Computed values

compound, space group, case, functional, remark, result
Ga3AlP4, No. 24, "germanium substituting for aluminum (GeAl), sublattice concentration 1/4", DFT-r2SCAN, -, cell length a 5.486 angstrom; unit-cell edge length b 5.491 angstrom; unit-cell edge length c 21.64 angstrom; avg. dopant–NN distance (4 neighbors) 2.392 angstrom; volumetric strain based on volume per atom 0.187 %
Fe3AuN, Pm-3m, -, DFT-PBEsol, -, cell length a 3.825 angstrom; volumetric mass density 11.23 g cm⁻³; average nearest-neighbor distance 2.071 angstrom; average distance d_avg from Fe to the 2 nearest atoms 1.913 angstrom
Sc8C3Se3O, No. 166, "nitrogen substituting for carbon (NC), sublattice concentration 1/6", DFT-r2SCAN, -, cell length a 6.868 angstrom; unit-cell edge length c 18.10 angstrom; avg. dopant–NN distance (6 neighbors) 2.299 angstrom; volumetric strain based on volume per atom -0.808 %
CdI2-type zirconium ditelluride, -, "titanium substituting for zirconium (TiZr), doped with 25% titanium", r2SCAN+D3(BJ), -, cell length a 3.936 angstrom; unit-cell edge length c 6.673 angstrom; avg. dopant–NN distance (6 neighbors) 2.807 angstrom; volumetric strain based on volume per atom -2.808 %
Ba2Ag3GaSn4, P-4m2, -, DFT-r2SCAN, -, cell length a 4.771 angstrom; unit-cell edge length c 11.76 angstrom
Mg3La4, No. 65, "aluminum substituting for magnesium (AlMg), sublattice concentration 1/12", DFT-r2SCAN, -, cell length a 6.168 angstrom; unit-cell edge length b 10.63 angstrom; unit-cell edge length c 6.744 angstrom; avg. dopant–NN distance (4 neighbors) 3.045 angstrom; volumetric strain based on volume per atom -1.401 %
TaWMoN3, No. 143, -, DFT-r2SCAN, -, cell length a 5.151 angstrom; unit-cell edge length c 2.879 angstrom
La2MnPt3As4, P-4m2, -, DFT-PBEsol, not the ground state, cell length a 4.388 angstrom; unit-cell edge length c 9.956 angstrom
KNaSn2Cl6, No. 146, -, DFT-PBEsol, -, cell length a 7.467 angstrom; unit-cell edge length c 18.69 angstrom
1T-platinum disulfide, -, "hafnium substituting for platinum (HfPt), sublattice concentration 1/9", r2SCAN+rVV10, -, cell length a 3.531 angstrom; unit-cell edge length c 5.436 angstrom; avg. dopant–NN distance (6 neighbors) 2.542 angstrom; volumetric strain based on volume per atom 4.743 %
LaFI2, -, "yttrium substituting for lanthanum (YLa) in a sheet, sublattice concentration 1/9", DFT-r2SCAN, -, cell length a 4.284 angstrom; thickness t measured between outermost atomic centres 4.459 angstrom; avg. dopant–NN distance (3 neighbors) 2.358 angstrom; relative variation of the area per atom -1.089 %
β-gallium(III) selenide, -, "iridium substituting for gallium (IrGa) (site 1 of 2), sublattice concentration 1/12", DFT-HSE06, -, cell length a 6.758 angstrom; unit-cell edge length b 11.75 angstrom; unit-cell edge length c 6.644 angstrom; avg. dopant–NN distance (4 neighbors) 2.393 angstrom; volumetric strain based on volume per atom -1.214 %
La2PdZnAs2O2, No. 115, -, DFT-r2SCAN, -, cell length a 4.092 angstrom; unit-cell edge length c 8.983 angstrom
NbW4S10, No. 8, -, r2SCAN+D3(BJ), -, cell length a 12.30 angstrom; unit-cell edge length b 3.209 angstrom; unit-cell edge length c 14.33 angstrom
YZnSn, No. 194, "lutetium substituting for yttrium (LuY) (next to 6 Zn), sublattice concentration 1/12", DFT-r2SCAN, -, cell length a 4.447 angstrom; unit-cell edge length c 16.15 angstrom; avg. dopant–NN distance (6 neighbors) 2.908 angstrom; volumetric strain based on volume per atom -0.440 %
TiNbCAs, No. 164, -, DFT-r2SCAN, -, cell length a 3.281 angstrom; unit-cell edge length c 11.86 angstrom